Calculated properties

* CuReO4 in Cmcm, No. 63: r²SCAN calculated lowest direct bandgap 1.05 eV
* LiLa2CuO6 in R-3, No. 148: r²SCAN theoretical density 6.60 g/cm³, atomization energy per atom 5.38 eV/atom
* KBaNiUO6 in P4/nmm, No. 129: r²SCAN+U maximum on-site magnetic moment 1.10 μB, magnetization 0.00 T, energy change from FM to the most stable non-FM ordering -2 meV per magnetic atom
* Ba35ZnO36 in P3m1: r²SCAN0 mean atomic volume 20.2 Å3/atom
* CsPt6Te2 in Fmmm, No. 69: r²SCAN+rVV10 magnetic moment per atom 0.00 Bohr magnetons per atom
* Nb2Ga2GeSi in Amm2, No. 38: r²SCAN formation energy per atom -0.40 eV/atom
* Ta3Co2Au2(001) slab in I4/mmm, No. 139, slab: large: r²SCAN r²SCAN adsorption energy of F 0.18 eV
* MnReO5 in P21/c, No. 14: r²SCAN maximum on-site magnetic moment 3.11 μB, magnetization 0.00 T, energy change from FM to the most stable non-FM ordering -38 meV per magnetic atom
* chalcopyrite ZnGeAs2: r²SCAN theoretical density 5.30 g/cm³, energy above the convex hull of competing phases -61 meV atom⁻¹, atomization energy per atom 3.00 eV/atom [measured: density = 5.32 g/cm³ (chalcopyrite)]
* KSrSiTe3 in Cmcm, No. 63: HSE calculated band gap Eg 2.75 eV
* Ca2HfGeO6 in P21/c, No. 14: HSE calculated band gap Eg 6.28 eV
* LaRuSi2 in Cmcm, No. 63: r²SCAN modulus of rigidity (G) 71 GPa, modulus of elasticity in tension 177 GPa
* Ba8Ge19WSi12O72 in Pm, No. 6: r²SCAN magnetic moment per atom 0.00 Bohr magnetons per atom
* CsY14Zr7Ni14Si14Cl14 in P-3: r²SCAN+rVV10 formation energy per atom -1.42 eV/atom
* Ag2Nb3O7F3 in Cc: r²SCAN+rVV10 formation energy per atom -2.50 eV/atom
* NaLiSc2Te4 in R-3m: r²SCAN+rVV10 mean atomic volume 27.1 Å3/atom